orthorhombic PdS2, at a temperature of 300 K by r2SCAN+rVV10 → median MFP of heat-carrying phonons 91 nm, median group velocity of heat-carrying phonons 3.3 km/s, median τph (heat carriers) 29 ps
CdVO3 [Pnma], at 300 K by r2SCAN+U → median MFP of heat-carrying phonons 25 nm, median group velocity of heat-carrying phonons 2.3 km/s, median τph (heat carriers) 9.6 ps
trirutile ZnTa2O6, at a temperature of 300 K by r²SCAN → median MFP of heat-carrying phonons 11 nm, median group velocity of heat-carrying phonons 2.8 km/s, median τph (heat carriers) 4.0 ps
CsLiHgS2 [Cmme], at 300 K by r2SCAN+rVV10 → median MFP of heat-carrying phonons 11 nm, median group velocity of heat-carrying phonons 1.4 km/s, median τph (heat carriers) 9.0 ps
monoclinic As2Se3 [P21/c], at 300 K by r2SCAN+rVV10 → median MFP of heat-carrying phonons 18 nm, median group velocity of heat-carrying phonons 1.5 km/s, median τph (heat carriers) 12 ps
PrNbO4 [C2/c], at 600 K by r²SCAN → median MFP of heat-carrying phonons 3.5 nm, median group velocity of heat-carrying phonons 2.9 km/s, median τph (heat carriers) 1.3 ps
Ba2HBr2F [P-4m2], at a temperature of 300 K by r2SCAN+rVV10 → median MFP of heat-carrying phonons 17 nm, median group velocity of heat-carrying phonons 1.7 km/s, median τph (heat carriers) 11 ps
α-Na2PtO3, at a temperature of 600 K by r²SCAN → median MFP of heat-carrying phonons 17 nm, median group velocity of heat-carrying phonons 2.9 km/s, median τph (heat carriers) 5.3 ps
CsSnS3 [P-1], at a temperature of 300 K by r2SCAN+rVV10 → median MFP of heat-carrying phonons 18 nm, median group velocity of heat-carrying phonons 1.8 km/s, median τph (heat carriers) 9.5 ps
GeTe2 [I-42d], at a temperature of 600 K by r2SCAN+rVV10 → median MFP of heat-carrying phonons 6.9 nm, median group velocity of heat-carrying phonons 1.3 km/s, median τph (heat carriers) 5.2 ps
LaSbO4 [C2/c], at a temperature of 300 K by r²SCAN → median MFP of heat-carrying phonons 44 nm, median group velocity of heat-carrying phonons 3.0 km/s, median τph (heat carriers) 12 ps
KYbSiS4 [P21], at a temperature of 300 K by r²SCAN → median MFP of heat-carrying phonons 25 nm, median group velocity of heat-carrying phonons 2.1 km/s, median τph (heat carriers) 9.8 ps
ordered In0.5Al0.5As [R3m], at a temperature of 300 K by r2SCAN+rVV10 → median MFP of heat-carrying phonons 160 nm, median group velocity of heat-carrying phonons 2.3 km/s, median τph (heat carriers) 71 ps
L12 VPd3, at a temperature of 600 K by r²SCAN → median MFP of heat-carrying phonons 3.9 nm, median group velocity of heat-carrying phonons 2.3 km/s, median τph (heat carriers) 1.7 ps
KCuGaF6 [P21/c], at a temperature of 300 K by r²SCAN → median MFP of heat-carrying phonons 3.0 nm, median group velocity of heat-carrying phonons 2.1 km/s, median τph (heat carriers) 1.4 ps
Ba3Nb2VO9 [P-3m1], at 600 K by r2SCAN+U → median MFP of heat-carrying phonons 25 nm, median group velocity of heat-carrying phonons 3.1 km/s, median τph (heat carriers) 7.8 ps
NaGe3P3 [Pmc21], at a temperature of 600 K by r²SCAN → median MFP of heat-carrying phonons 12 nm, median group velocity of heat-carrying phonons 2.3 km/s, median τph (heat carriers) 5.0 ps
DyTaO4 [C2/c], at a temperature of 600 K by r²SCAN → median MFP of heat-carrying phonons 8.6 nm, median group velocity of heat-carrying phonons 2.7 km/s, median τph (heat carriers) 3.1 ps
CdVO3Cl [Pnma], at a temperature of 300 K by r²SCAN → median MFP of heat-carrying phonons 3.4 nm, median group velocity of heat-carrying phonons 2.2 km/s, median τph (heat carriers) 2.4 ps
Lu2GeO5 [C2/c], at a temperature of 300 K by r²SCAN → median MFP of heat-carrying phonons 21 nm, median group velocity of heat-carrying phonons 2.2 km/s, median τph (heat carriers) 8.5 ps
V2Si4O11 [P-1], at 300 K by r2SCAN+U → median MFP of heat-carrying phonons 35 nm, median group velocity of heat-carrying phonons 3.6 km/s, median τph (heat carriers) 7.3 ps
BaGa4O7 [Pmn21], at a temperature of 600 K by r²SCAN → median MFP of heat-carrying phonons 1.4 nm, median group velocity of heat-carrying phonons 1.8 km/s, median τph (heat carriers) 1.0 ps
BaCaMgBi2 [Cmc21], at 300 K by r2SCAN+rVV10 → median MFP of heat-carrying phonons 29 nm, median group velocity of heat-carrying phonons 1.6 km/s, median τph (heat carriers) 19 ps
Y2O2(CN2) [P63/mmc], at a temperature of 300 K by r²SCAN → median MFP of heat-carrying phonons 22 nm, median group velocity of heat-carrying phonons 3.4 km/s, median τph (heat carriers) 6.1 ps